First-principles data

At the r2SCAN meta-GGA level, intermetallic Ca2PdGa6 (C2/m) shows a PDOS(EF) of calcium 3d orbitals per eV per atom of Ca of 0.31, a PDOS(EF) of palladium 4d orbitals per eV per atom of Pd of 0.25, a PDOS(EF) of gallium 4s orbitals per eV per atom of Ga of 0.068 and a PDOS(EF) of gallium 4p orbitals per eV per atom of Ga of 0.24.
According to r2SCAN meta-GGA, C15b GdMgNi4 has a PDOS(EF) of gadolinium 5d orbitals per eV per atom of Gd of 0.21, a PDOS(EF) of gadolinium 4f orbitals per eV per atom of Gd of 0.019 and a PDOS(EF) of nickel 3d orbitals per eV per atom of Ni of 0.58.